Computed values

## rhombohedral Ti-Rh-Au compound Ti3Rh4Au in R-3m
DFT-PBEsol results
theoretical band gap Eg: 0.00 eV

## In4S2SeTe3 in Imm2
DFT-PBEsol results
theoretical band gap Eg: 0.00 eV

## orthorhombic PdF4 (palladium fluoride) in Cmce, nanosheet, number of layers: 3
HISS results
remark: doubtful
theoretical band gap Eg: 1.80 eV

## NbSe2Br2 in C2/m, sheet, 2 layers
r2SCAN+D3(BJ) results
theoretical band gap Eg: 1.27 eV

## orthorhombic Co-Cu compound Co3Cu in Pmmn
hybrid DFT (HSE06) results
remark: doubtful: the cell isn't fully relaxed
theoretical band gap Eg: 0.00 eV

## CoI3 in C2/m, sheet, 2 layers
rVV10 results
theoretical band gap Eg: 0.71 eV

## monoclinic NbMo3S4Se4 in Cm
HSE06+D3(BJ) results
theoretical band gap Eg: 0.00 eV

## trigonal CsK2At3(11-20) surface in P-3m1, t_film = 10.4 Å
DFT (LDA) results
theoretical band gap Eg: 2.66 eV